Calculated properties

[harmonic transition-state theory on r2SCAN+rVV10//rev-vdW-DF2] reaction EtCpH* → (EtCp)* + H* on Si-terminated NiSi2(111) precovered with 13.0 Si per nm², 1.15 nm² cell, EtCpH: 1-ethylcyclopentadiene (remark: the same calculation in rev-vdW-DF2 missed its lab check on clean surfaces' barriers; the surface itself rearranges; the layer rearranges into a higher form than its reference, and a lower one may exist; the barrier may be too high, as the path starts above the reactants' lowest state): log10 of the backward rate constant in site⁻¹ s⁻¹ at 300 °C and unit coverages = 2.5
[harmonic transition-state theory on RPBE//rev-vdW-DF2] CH2CHCC* dissociation to CHCHCC* and H* on C54-phase TiSi2(131) with mixed Si/Ti termination (indexed with a < b < c): lg(k_fwd/s⁻¹) at 200 °C = 6.2, lg(k_fwd/s⁻¹) at 300 °C = 7.3, lg(k_fwd/s⁻¹) at 400 °C = 8.0, log10 of the backward rate constant in site⁻¹ s⁻¹ at 300 °C and unit coverages = 9.4
[a mean-field microkinetic model on optB88-vdW//rev-vdW-DF2 (worse than guessing on published processes)] thermal (non-plasma) ALD of MoSi2 on Si-terminated h-MoSi2(10-11) using MoI4, SiCl4 and H2 in sequence, doses: 10 Pa for 2 s then 100 Pa for 10 s then 100 Pa for 10 s, with 5 s purges (remark: this model missed its lab check; growth from the precursor alone may be false; saturation is unsure, as dense layers rebuild the surface; no growth of MoSi2, with solid MoI2 favoured; that may be false, as this functional puts deposition too far uphill): net per-cycle Mo growth at 100 °C = 0.040 atoms/nm², net per-cycle Si growth at 100 °C = -0.031 atoms/nm²
[ωB97M-V//r2SCAN+rVV10] CoCl2(10-14) surface with one added formula unit of CoCl2, reaction Co(Me2amd)* + Cl* → CoCl(Me2amd)(g) (Me2amd = N,N'-dimethylacetamidinate) at the added Co atom (originally bonded to 4 Cl), 1.49 nm² cell (remark: not checked against measurements; another spin state is close in energy): desorption energy of the etching product = 1.95 eV
[hybrid DFT (HSE06)] interstitial Fe atom close to the interface between SiO2 and Si(001) (model no. 2), 1.5 Å into the Si from interface 1, bonded to 4 O at charge +2, bonded to 6 Si at charge -2 (remark: one site in one model; one charge is only metastable; includes a wider rearrangement of the stack; its rebonding leaves an atom further out short of a bond; the defect moves or rebonds away from this site; includes rebonding): E − E_v of Si for the vertical -2 → -1 transition = 1.40 eV, lattice relaxation energy following the vertical -2 → -1 transition = 0.59 eV, mass-weighted displacement ΔQ between charge states -1 and -2 = 16.8 amu^½ Å
[HSE06 ΔSCF] Hf0.5Zr0.5O2/SiO2 (IL)/Si(001), O atom (bonded to 2 Si at 1.63 to 1.65 Å with an angle of 166°; 4.7 Å from the defect's centre; 2.6 Å into the amorphous SiO2 from the Si/SiO2 interface at the channel's lower face) at an O vacancy (charge 0; 0.9 Å into the amorphous Hf0.5Zr0.5O2 from the SiO2/Hf0.5Zr0.5O2 interface nearest the channel's lower face) in a stack (remark: atoms' shifts narrowly missed their lab check; one small model of the interface): O 1s XPS chemical shift from the mean line inside the amorphous SiO2 on the top face of the channel in the defect-free stack = -0.04 eV
[PBEsol on r2SCAN geometries] TiSi (Pnma, No. 62), silver substitutional on titanium (AgTi), rich limits set by the pure elements or spontaneous vacancies, ignoring other compounds (remark: not checked against measurements): heat of solution of bulk silver at the Ti-rich limit = 3.34 eV, heat of solution of bulk silver at the Si-rich limit = 1.63 eV
[r2SCAN+rVV10] zinc blende GaN with Li on 2.08% of the cation sites and Si on 4.17% of the cation sites, stress-free, one quasi-random Ga45Si2LiN48 cell (remark: not checked against measurements): total energy relative to the wurtzite structure = 22.1 meV per formula unit
[rev-vdW-DF2] the reaction SiHCl3* → SiHCl2* + Cl* on Si-terminated MnP-type RhSi(011) (axes b < a < c) precovered with 3.8 PF3 per nm², 1.58 nm² cell: TS Si···Cl distance (bond cleavage) = 2.33 Å, absolute value of the transition-state imaginary frequency, frozen slab = 174 cm-1, net Bader charge of the adsorbate at the transition state = -0.21 e, ZPE correction to E_a,fwd = -0.02 eV
[scalar-relativistic r2SCAN] Os–Hg pair (neutral atoms, isolated), lowest electronic state found, head-on collision, by centre-of-mass energy (remark: not checked against measurements): minimum interatomic separation R_min in a collision at 300 eV = 1.027 Å, minimum interatomic separation R_min in a collision at 1000 eV = 0.785 Å, minimum interatomic separation R_min in a collision at 3000 eV = 0.592 Å
[rev-vdW-DF2] bare RuAl(110), ordered monolayer of the phosphonic acid C4H11O3P (R-PO(OH)2 → RPO3H* + ½ H2, R = butyl) (remark: this kind of calculation missed its lab check; r2SCAN+rVV10's magnetism here may be an artefact): energetically most favourable coverage on a per-molecule basis, of 3.19 and 3.99 = 3.19 molecules/nm²
[DFT (r2SCAN)] Ta4N5 (I4/m, No. 87), zinc at an interstitial site (Zn(i)) (remark: not checked against measurements): solution energy of Zn relative to bulk Zn = 2.26 eV